First-principles data

derived from G0W0 with the Bethe-Salpeter equation (from r²SCAN) gives Cs2HBr (space group P4/mmm) a calculated distance of the optical gap E_opt from 4.4 eV of 0.22 eV.